PBEsol run on Hf6MnZn5 in Immm (remark: without LO-TO splitting) finished: highest Γ-point phonon frequency = 213 cm-1
r2SCAN+SOC run on ZnGaSnSb3 in #44, neutral antimony vacancy (V_{Sb}) (next to 2 Sn and 2 Zn), 30-atom cell finished: D(E) averaged from about 0.4 eV below to about 0.4 eV above EF = 0.172 states/eV per atom
SOGGA run on Mg3RuPd2In3 in P-62m finished: D(E) averaged from about 0.4 eV below to about 0.4 eV above EF = 0.456 states/eV per atom
HSE06 run on Ti4Cr3N7 in I4mm, Pb substituting for Ti (site 2 of 4), 25% Pb (remark: not the ground state) finished: total magnetic moment per cell = 7.778 μB, largest atomic spin magnetic moment = 2.495 μB
r²SCAN run on WMo2Cr (110) in #99, 8.7 Å film finished: surface energy per unit area = 3.2 J m-2
r²SCAN run on SrRh2SiGe (110) in #129, 4.2 Å film (remark: doubtful) finished: D(E) averaged from about 0.2 eV below to about 0.2 eV above EF = 0.502 states/eV per atom
PBEsol run on ScRh2Pt2In3 in #8 finished: excess enthalpy over a mechanical mixture of R-3m ScRh4In3 and R-3m ScPt4In3 = -2.261 meV per atom
PBEsol run on Li3AcBi2 in P-3m1 finished: elastic stiffness constant C44 = 27.38 GPa, ν_VRH = 0.218, polycrystalline P-wave velocity = 3.163 km s⁻¹, transverse elastic wave velocity in the polycrystal = 1.900 km s⁻¹, Debye temperature from elastic constants = 213.7 K
HSE06 run on ScIn3AlN5 in #44 finished: calculated direct band gap = 1.585 eV
r²SCAN run on Y2Co2In in #15 finished: average volume per atom = 20 A^3/atom
HSE06 run on CaLaInGa in F-43m, (110) surface, 10.7 Å film finished: WF = 3.2 eV
PBEsol+D3 run on ordered Cs0.5Li0.5Cl (100) in #129, 12.1 Å film (remark: doubtful: it includes the strain energy of another functional's geometry) finished: surface energy per unit area = 0.4 J m-2
SOGGA run on NiBi2O6 (001) in #136, 9.8 Å film finished: D(E) averaged from about 0.2 eV below to about 0.2 eV above EF = 0.462 states/eV per atom, spin polarization around the Fermi energy = -39.89 %, largest atomic spin magnetic moment = 0.129 μB
HSE06 run on Zr3Zn4In2 (110) in #12, 7.9 Å film (remark: doubtful: it includes the strain energy of another functional's geometry) finished: surface energy per unit area = 1.7 J m-2
HSE06 run on europium (Eu) in #194, (0001) surface plane, 12.2 Å film finished: D(E) averaged from about 0.2 eV below to about 0.2 eV above EF = 1.356 states/eV per atom, spin polarization around the Fermi energy = 35.48 %, largest atomic spin magnetic moment = 7.625 μB
PBEsol+SOC run on BaWFeP2 (100) in #119, 3.8 Å film finished: WF = 4.2 eV
r²SCAN run on BaIrGeO6 in P312, (11-20) surface, 5.1 Å film (remark: not the ground state) finished: mean distance to the closest neighbouring atom = 1.852 angstrom, separation of the film's two opposite outermost atomic planes = 5.269 angstrom, minimum distance between any two atoms = 1.688 angstrom
GAM run on TiNbAlN (11-20) in #187, 4.5 Å film finished: WF = 3.6 eV
HSE06 run on BeZn3Se4 in P-43m finished: calculated largest energy gap near the Fermi level = 2.928 eV, calculated electronic gap between occupied and empty levels = 2.928 eV
r2SCAN+rVV10 run on KAg2PSe4 in #121 finished: conduction-band effective mass = 0.18 m_e
MACE-MPA-0 (machine-learned potential) run on Ti2Ge in #140 finished: average volume per atom = 16 A^3/atom
LDA run on IrNi in I41/amd, (001) surface, 9.3 Å film finished: D(E) averaged from about 0.2 eV below to about 0.2 eV above EF = 1.601 states/eV per atom
PBEsol run on A15 triniobium aluminide in #223, tantalum substitutional on niobium (Ta_{Nb}), 1 in 24 finished: D(E) averaged from about 0.4 eV below to about 0.4 eV above EF = 1.246 states/eV per atom
HSE06 run on Ti2NbC (100) in #12, 9.9 Å film (remark: doubtful: it includes the strain energy of another functional's geometry) finished: surface energy per unit area = 2.3 J m-2
SevenNet-0 (machine-learned potential) run on Ta2Fe3Sn in #194, neutral tantalum vacancy (V_{Ta}), 36-atom cell, from the pure elements finished: formation enthalpy = 1.7 eV
vdW-DF2 run on Cu2Al3 in #164, rhodium substitutional on copper (Rh_{Cu}), 1 in 18 finished: D(E) averaged from about 0.4 eV below to about 0.4 eV above EF = 0.267 states/eV per atom
rev-vdW-DF2 run on ordered GaSe0.5S0.5 in #160 finished: conduction-band effective mass = 0.15 m_e
r²SCAN run on Zr4SnC2Se (11-20) in #187, 8.5 Å film finished: surface energy per unit area = 2.0 J m-2
r²SCAN run on La3Au8Al3 in #2, neutral antisite gold on the aluminum sublattice (Au_{Al}) (8-fold site), 28-atom cell finished: mean outward NN displacement Δr around the defect = 0.152 angstrom, maximum host-atom displacement = 0.289 angstrom
PBEsol+DMFT run on BaYMn4P4 in #123 finished: maximum long-time d-shell magnetic moment in the paramagnetic phase = 1.931 μB, largest instantaneous d-shell magnetic moment = 2.596 μB
HSE06 run on rocksalt scandium monoselenide, iodine substitutional on selenium (I_{Se}), 1 in 16 (remark: doubtful: it includes the strain energy of another functional's geometry) finished: ΔE_sub = 2.8 eV
r2SCAN+SOC run on Nb5Ir4Zn in #123 finished: D(E) averaged from about 0.4 eV below to about 0.4 eV above EF = 0.781 states/eV per atom